Computed values

Calculations on tetragonal Zr-Rh-In compound ZrRh5In2 (I4/mmm) with r2SCAN yield a real part ε_1 of the complex permittivity for 633 nm light of -4.7 and an Im(ε) at 633 nm of 31.
Calculations on tetragonal V-Fe-Ni-Ga compound VFeNiGa (I-4m2) with r2SCAN yield a real part ε_1 of the complex permittivity for 633 nm light of 7.0 and an Im(ε) at 633 nm of 29.
With r2SCAN, we obtain for Ba2CuAu6Bi (C2/m) a real part ε_1 of the complex permittivity for 633 nm light of -6.9 and an Im(ε) at 633 nm of 17.
Calculations on monoclinic ordered In0.6Ga0.4 (C2/c) with r2SCAN yield a real part ε_1 of the complex permittivity for 633 nm light of -36 and an Im(ε) at 633 nm of 27.
Calculations on PtGaAl4 (I41/amd) with r2SCAN yield a real part ε_1 of the complex permittivity for 633 nm light of 13 and an Im(ε) at 633 nm of 14.
With r2SCAN, we obtain for tetragonal La-Zn-Sn compound LaZn2Sn2 (I4/mmm) a real part ε_1 of the complex permittivity for 633 nm light of -7.4 and an Im(ε) at 633 nm of 25.
Calculations on Mg3Ga7 (C2/m) with r2SCAN yield a real part ε_1 of the complex permittivity for 633 nm light of -42 and an Im(ε) at 633 nm of 24.
Calculations on monoclinic Rh-Sn-Bi compound Rh4Sn3Bi (Pm) with r2SCAN yield a real part ε_1 of the complex permittivity for 633 nm light of -1.3 and an Im(ε) at 633 nm of 17.
Calculations on orthorhombic titanium tungsten boride Ti3W3B4 (Amm2) with r2SCAN yield a real part ε_1 of the complex permittivity for 633 nm light of 7.4 and an Im(ε) at 633 nm of 25.
With r2SCAN, we obtain for trigonal NiThSiH (P3m1) a real part ε_1 of the complex permittivity for 633 nm light of 7.6 and an Im(ε) at 633 nm of 12.
With r2SCAN, we obtain for BaIn2Ge2 (I4/mmm) a real part ε_1 of the complex permittivity for 633 nm light of 3.0 and an Im(ε) at 633 nm of 20.
Calculations on hexagonal La-Pt-Zn-In compound La3Pt2ZnIn3 (P-62m) with r2SCAN yield a real part ε_1 of the complex permittivity for 633 nm light of -6.6 and an Im(ε) at 633 nm of 18.
With r2SCAN, we obtain for Ag2Au3 (C2/m) a real part ε_1 of the complex permittivity for 633 nm light of -14 and an Im(ε) at 633 nm of 2.2.
With r2SCAN, we obtain for orthorhombic nickel platinum phosphide NiPtP (Pmn2_1) a real part ε_1 of the complex permittivity for 633 nm light of 1.6 and an Im(ε) at 633 nm of 19.
Calculations on Zr5SbP2 (I4/mcm) with r2SCAN yield a real part ε_1 of the complex permittivity for 633 nm light of -1.5 and an Im(ε) at 633 nm of 18.
With r2SCAN, we obtain for trigonal yttrium copper gold germanide Y2CuAuGe2 (P3m1) a real part ε_1 of the complex permittivity for 633 nm light of 6.2 and an Im(ε) at 633 nm of 42.
Calculations on cubic Er-Tl compound ErTl3 (Pm-3m) with r2SCAN yield a real part ε_1 of the complex permittivity for 633 nm light of -21 and an Im(ε) at 633 nm of 17.
Calculations on rhombohedral Pt-Ag compound Pt4Ag (R-3m) with r2SCAN yield a real part ε_1 of the complex permittivity for 633 nm light of -17 and an Im(ε) at 633 nm of 19.
Calculations on CaPtAuAl5 (Imm2) with r2SCAN yield a real part ε_1 of the complex permittivity for 633 nm light of 1.8 and an Im(ε) at 633 nm of 23.
With r2SCAN, we obtain for hexagonal Nb-Cr-Ga compound Nb6CrGa2 (P-62m) a real part ε_1 of the complex permittivity for 633 nm light of 0.60 and an Im(ε) at 633 nm of 25.
Calculations on orthorhombic Ta-Nb-W compound TaNb6W5 (Immm) with r2SCAN yield a real part ε_1 of the complex permittivity for 633 nm light of -3.0 and an Im(ε) at 633 nm of 20.
Calculations on orthorhombic V-Rh-Pt compound VRh6Pt5 (Cmmm) with r2SCAN yield a real part ε_1 of the complex permittivity for 633 nm light of -31 and an Im(ε) at 633 nm of 35.
Calculations on orthorhombic Sc-Zr compound Sc3Zr5 (Cmmm) with r2SCAN yield a real part ε_1 of the complex permittivity for 633 nm light of -5.5 and an Im(ε) at 633 nm of 16.
With r2SCAN, we obtain for orthorhombic Mg-Pd-Cu compound Mg8PdCu2 (Immm) a real part ε_1 of the complex permittivity for 633 nm light of -8.1 and an Im(ε) at 633 nm of 23.
Calculations on LaNiBi2 (P4/nmm) with r2SCAN+rVV10 yield a real part ε_1 of the complex permittivity for 633 nm light of 2.0 and an Im(ε) at 633 nm of 14.
With r2SCAN, we obtain for beta-V2N a real part ε_1 of the complex permittivity for 633 nm light of 4.2 and an Im(ε) at 633 nm of 31.
Calculations on monoclinic Sc5CO5 (C2/m) with r2SCAN yield a real part ε_1 of the complex permittivity for 633 nm light of 2.8 and an Im(ε) at 633 nm of 1.1.
With r2SCAN, we obtain for orthorhombic Cu-Au-Zn compound Cu4Au3Zn4 (Immm) a real part ε_1 of the complex permittivity for 633 nm light of -17 and an Im(ε) at 633 nm of 5.5.
Calculations on tetragonal V-Mo-Ru compound V4Mo3Ru (P4/mmm) with r2SCAN yield a real part ε_1 of the complex permittivity for 633 nm light of -0.45 and an Im(ε) at 633 nm of 32.
Calculations on tetragonal Mg-Ru-Sn compound MgRu4Sn3 (I4/mmm) with r2SCAN yield a real part ε_1 of the complex permittivity for 633 nm light of 9.5 and an Im(ε) at 633 nm of 15.
Calculations on orthorhombic Sc-Mg-Ni compound Sc2Mg3Ni2 (Cmmm) with r2SCAN yield a real part ε_1 of the complex permittivity for 633 nm light of -7.6 and an Im(ε) at 633 nm of 21.
Calculations on monoclinic Zr4CS5 (C2/m) with r2SCAN yield a real part ε_1 of the complex permittivity for 633 nm light of 11 and an Im(ε) at 633 nm of 14.